Computed values

| crystal | symmetry | functional | result |
|---|---|---|---|
| Tl-doped SnO (10^17.5 cm⁻³) grown at 400 °C with an anion share of 1 | - | VASP (PBEsol with hybrid band edges) | log10 of the hole concentration in cm⁻³ 17.48; dopant supersaturation -0.230 eV |
| lucabindiite (KAs4O6Cl) | - | hybrid DFT (HSE06) | calculated direct band gap 4.69 eV |
| Ag2 Ge2 Pr1(112) surface | I4/mmm | DFT (r2SCAN) | vacuum work function 4.17 eV |
| LiMgBe3N3 | R-3m | DFT (r2SCAN) | crystallographic density Dx 2.82 g/cm^3; energy above the convex hull of competing phases 15 meV/atom; cohesive energy (E_coh) 4.75 eV per atom |